DFT results

## PMCA Cu2ZnSnS4, neutral Cu monovacancy, 32 atoms per supercell
GGA-PBEsol results
density of states within about 0.4 eV of the Fermi level: 0.377 states/eV per atom

## AgNi5Te8 (I-4m2), neutral Ag-on-Te antisite (next to 4 Ni), 28 atoms per supercell
HSEsol results
density of states within about 0.4 eV of the Fermi level: 0.418 states/eV per atom

## Ti2TaW3N6 (Pmm2), neutral Ta-on-W antisite (site 2 of 2), 24 atoms per supercell
r²SCAN results
density of states within about 0.4 eV of the Fermi level: 0.118 states/eV per atom

## δ-Al3Ni2, Li on the Al site (6-fold site), sublattice concentration 1/18
HSE06 results
density of states within about 0.4 eV of the Fermi level: 0.238 states/eV per atom

## ordered Sn0.5Ge0.5 (R3m), neutral Ge monovacancy (site 1 of 4), 32 atoms per supercell
GGA-PBEsol results
density of states within about 0.4 eV of the Fermi level: 0.246 states/eV per atom

## YScAgCu (P4mm), Cd on the Cu site, sublattice concentration 1/8
BEEF-vdW results
density of states within about 0.4 eV of the Fermi level: 0.959 states/eV per atom

## Sr2WAgO6 (C2/m), neutral Sr monovacancy, 30 atoms per supercell
r²SCAN results
density of states within about 0.4 eV of the Fermi level: 0.156 states/eV per atom

## Sr2PdAg (P21/m)
BEEF-vdW results
density of states within about 0.4 eV of the Fermi level: 0.484 states/eV per atom

## HfTiWGe6 (P2), neutral Ge monovacancy (next to 5 Ge, 1 Hf, 1 Ti and 3 W), 36 atoms per supercell
r²SCAN results
density of states within about 0.4 eV of the Fermi level: 0.354 states/eV per atom

## TiMo2NbS8 (Imm2), neutral Mo vacancy, 24-atom cell
r²SCAN results
remark: doubtful: the cell, or its vacuum, may be too small for this result
density of states within about 0.4 eV of the Fermi level: 0.349 states/eV per atom
spin polarisation near the Fermi level: 10.68 %
net spin moment of the cell: 2.555 μB

## GeSi6C (Pmm2)
GGA-PBEsol results
density of states within about 0.4 eV of the Fermi level: 0.100 states/eV per atom

## GaBPSb (Cm), neutral B monovacancy (site 3 of 3), 24 atoms per supercell
HSE06 results
density of states within about 0.4 eV of the Fermi level: 0.125 states/eV per atom

## TiFe4In (F-43m), neutral Ti vacancy, 24-atom cell
WC results
remark: doubtful
density of states within about 0.4 eV of the Fermi level: 0.899 states/eV per atom
spin polarisation near the Fermi level: -17.94 %
net spin moment of the cell: 27.89 μB
largest spin moment on one atom: 1.945 μB

## Ca5Mg (P-62m), neutral Mg self-interstitial, 36 atoms per supercell
r2SCAN+D3(BJ)-ATM results
density of states within about 0.4 eV of the Fermi level: 1.032 states/eV per atom

## TaNb2MoCo8 (P-4m2), Hf on the Nb site, sublattice concentration 1/4
r²SCAN results
remark: doubtful: the cells may be in different spin or electronic states, so their differences needn't come from the stated change
density of states within about 0.4 eV of the Fermi level: 1.003 states/eV per atom
net spin moment of the cell: 26.73 μB

## Y3Ni8Ag (Cm), neutral Ni vacancy (site 3 of 4), 36-atom cell
HSE06 results
density of states within about 0.4 eV of the Fermi level: 0.500 states/eV per atom